DFT results

Q: What does r2SCAN+rVV10 give for the etch step (*O)3SiF + H(g) → (*O)2SiHF + *O• (H• breaking the Si-O back bond, from the Si side) on α-cristobalite SiO2(101) surface with a coverage of 4.9 F/nm² (1.63 nm² surface cell) (remark: the saddle may be that of another motion; so low a frequency is only rough)?
A: The lower bound on the transition state's imaginary frequency is 67 cm-1.